DFT results

crystal & space group & case & theory & remark & electron affinity χ [eV] \\
\hline
(100)-oriented Al₂B₃N₅ surface & No. 5 & 9.4 Å film & PBE & - & 2.1 \\
(112̄0)-oriented In₃P₂As surface & No. 156 & 4.3 Å film & LDA & - & 3.8 \\
GaAlO3 & R3c & (11-20) surface, 9.8 Å film & LDA & - & 5.2 \\
Sn₂Pt₂S₃Se₅ & No. 6 & atomically thin sheet, 1 layer & r2SCAN+rVV10 & doubtful & 4.7 \\